First-principles data

V2GeO (Cmmm, no. 65), 8 GPa by DFT-PBEsol → longest Ge bond length in the first coordination shell 2.581 Å, relative volume change -5.032 %
Li3Al2Bi2 (C2/m, no. 12), +2% (010) biaxial strain by DFT-PBEsol → cell volume per atom 23.6 Å³ per atom